PbCdCa (P-62m, #189), uniaxial strain ε = +1% along [1-100]; MACE-MPA-0 (machine-learned potential); cell volume per atom: 28.4 Å^3/atom